{"formula": "gaseous WBr", "case": "name: tungsten monobromide", "xc": "ωB97M-V//ωB97X-D3(BJ)", "W 5d AO contribution to the ionized MO (vertical ionization) [%]": 76, "Br 4p AO contribution to the ionized MO (vertical ionization) [%]": 20, "r_rms (ionized orbital, vertical ionization) [angstrom]": 1.6}
{"formula": "gaseous WO(NMe2)2", "case": "name: bis(dimethylamido)oxotungsten", "xc": "ωB97M-V//ωB97X-D3(BJ)", "W 5d AO contribution to the ionized MO (vertical ionization) [%]": 65, "W 6s AO contribution to the ionized MO (vertical ionization) [%]": 31, "r_rms (ionized orbital, vertical ionization) [angstrom]": 1.5}
{"formula": "gaseous WF4Cl", "case": "name: chlorotetrafluorotungsten", "xc": "ωB97M-V//ωB97X-D3(BJ)", "W 5d AO contribution to the ionized MO (vertical ionization) [%]": 63, "F 2p AO contribution to the ionized MO (vertical ionization) [%]": 20, "Cl 3p AO contribution to the ionized MO (vertical ionization) [%]": 11, "fraction of the vertically ionized orbital outside the occupied free-atom shells [%]": 5, "r_rms (ionized orbital, vertical ionization) [angstrom]": 1.5}
{"formula": "gaseous WH2Cl", "case": "name: chlorodihydridotungsten", "xc": "ωB97M-V//ωB97X-D3(BJ)", "W 5d AO contribution to the ionized MO (vertical ionization) [%]": 80, "Cl 3p AO contribution to the ionized MO (vertical ionization) [%]": 15, "r_rms (ionized orbital, vertical ionization) [angstrom]": 1.5}
{"formula": "gaseous WHCl2", "case": "name: dichlorohydridotungsten", "xc": "ωB97M-V//ωB97X-D3(BJ)", "W 5d AO contribution to the ionized MO (vertical ionization) [%]": 73, "Cl 3p AO contribution to the ionized MO (vertical ionization) [%]": 25, "r_rms (ionized orbital, vertical ionization) [angstrom]": 1.6}
{"formula": "gaseous WMe3", "case": "name: trimethyltungsten", "xc": "ωB97M-V//ωB97X-D3(BJ)", "W 5d AO contribution to the ionized MO (vertical ionization) [%]": 90, "H 1s AO contribution to the ionized MO (vertical ionization) [%]": 8, "r_rms (ionized orbital, vertical ionization) [angstrom]": 1.4}
{"formula": "gaseous W(CO)3(N2)", "case": "name: tricarbonyl(dinitrogen)tungsten", "xc": "ωB97M-V//ωB97X-D3(BJ)", "W 5d AO contribution to the ionized MO (vertical ionization) [%]": 66, "O 2p AO contribution to the ionized MO (vertical ionization) [%]": 17, "C 2p AO contribution to the ionized MO (vertical ionization) [%]": 10, "N 2p AO contribution to the ionized MO (vertical ionization) [%]": 6, "r_rms (ionized orbital, vertical ionization) [angstrom]": 1.9}
{"formula": "gaseous WOBr3", "case": "name: tribromooxotungsten", "xc": "ωB97M-V//ωB97X-D3(BJ)", "W 5d AO contribution to the ionized MO (vertical ionization) [%]": 60, "Br 4p AO contribution to the ionized MO (vertical ionization) [%]": 34, "r_rms (ionized orbital, vertical ionization) [angstrom]": 1.8}